Task: estimate the r²SCAN result for AuTi5N4 [R-3m].
Answer: elastic shear modulus 126 GPa and Young modulus 321 GPa

Task: estimate the r²SCAN result for Pd5Hg3 [Cmmm].
Answer: bulk modulus B 139 GPa

Q: What does r²SCAN give for Al2CS [Pna2_1]?
A: The theoretical Eg is 3.2 eV.

Q: What does r²SCAN+rVV10 give for the (112) face of stannite Cu2HgSnS4?
A: The γ_surf is 0.6 J m-2.

Task: estimate the r²SCAN result for Pd2PtBi [Pmma].
Answer: bulk modulus B 149 GPa

Q: What does r²SCAN+U with 0 eV on Ni give for the (111) face of double perovskite Ba2NiWO6 (on: anion, u: Ni 0)?
A: The energy of adsorption Ead of H bound to an anion is -0.43 eV.

Task: estimate the r²SCAN result for Mg4HfTa7N12 [P-31m].
Answer: theoretical density 11.44 g/cm^3, decomposition energy ΔEd (compound minus competing phases) -13 meV atom⁻¹, atomisation energy per atom 6.73 eV/atom and density of states at the Fermi level 0.13 per eV per atom

Task: estimate the r²SCAN result for CaGa2Ge2O8 [C2/c].
Answer: theoretical density 4.03 g/cm^3, decomposition energy ΔEd (compound minus competing phases) 61 meV atom⁻¹ and atomisation energy per atom 5.10 eV/atom

Q: What does r²SCAN give for the (110) face of Sc2Co5B4 [Pbam]?
A: The γ_surf is 2.3 J m-2.

Q: What does r²SCAN give for Mn5Co6Ga [Cmmm]?
A: The r.m.s. velocity on the Fermi surface is 2.47 10⁵ m/s.

Q: What does r²SCAN give for Ca3Ni2In3 [P-62m]?
A: The theoretical density is 5.09 g/cm^3, the decomposition energy ΔEd (compound minus competing phases) is 145 meV atom⁻¹, the atomisation energy per atom is 3.14 eV/atom and the density of states at the Fermi level is 0.76 per eV per atom.

Task: estimate the r²SCAN+rVV10 result for Mn2Rh [I4/mmm].
Answer: theoretical density 8.48 g/cm^3, decomposition energy ΔEd (compound minus competing phases) -39 meV atom⁻¹, atomisation energy per atom 4.65 eV/atom and density of states at the Fermi level 0.20 per eV per atom

Task: estimate the r²SCAN, against HSE06's band edges result for the Fe interstitial (Fe_{i}) in Cu2HgSnTeS3 [Cm].
Answer: ionisation energy of the defect's deepest level with respect to the closer band edge 0.25 eV

Q: What does r²SCAN+rVV10 give for Ba3GeO [Pnma]?
A: The degree of elongation of the equilibrium particle shape is 1.04, the equilibrium morphology flatness is 1.022, the relative area of the most exposed facet family in the Wulff construction is 62 %, the area-averaged γ of the equilibrium crystal shape (ECS) is 0.61 J m-2, the formation energy ΔEf for a 5 nm crystallite is -1.412 eV/atom and the sphericity of the Wulff shape is 0.92.

Task: estimate the r²SCAN result for the (11-22) face of GdNi3AlB [P6/mmm].
Answer: γ_surf 1.7 J m-2

Q: What does r²SCAN give for Ca12OsV7O32 [P1]?
A: The formation enthalpy is -3.0 eV/atom.

Task: estimate the r²SCAN result for LaRuSiN [P4/nmm].
Answer: bulk modulus B 70 GPa

Q: What does r²SCAN+rVV10 give for rock-salt InSe [Fm-3m]?
A: The V/N is 25 Å^3/atom.

Q: What does r²SCAN+rVV10 give for the (012) surface of Sc2NiSi [P21/m] (no spin)?
A: The γ_surf is 1.6 J m-2.

Task: estimate the r²SCAN result for Zr6Rh7Al16 [Fm-3m] (remark: the magnetic order is undecided).
Answer: highest magnetic moment on any atom 0.17 μ_B, spontaneous magnetization 0.06 T and modulus of the electron spin polarization P(EF) 9 %

Q: What does r²SCAN give for the (211) face of ErNiIr [Imma] (no spin)?
A: The γ_surf is 1.9 J m-2.

Task: estimate the DD-r²SCANH with spin-orbit coupling result for chalcopyrite MgSnAs2 [I-42d].
Answer: theoretical Eg 1.4 eV

Q: What does r²SCAN give for the (0001) face of ScNi6Ge4 [R-3m]?
A: The r2SCAN E_ads(CO2, molecular) is -0.07 eV.

Task: estimate the QSGW with the vertex result for MgInGaTe4 [I-4].
Answer: Eg (QSGW with vertex corrections) 2.53 eV and minimum direct band gap from QSGW with vertex corrections 2.53 eV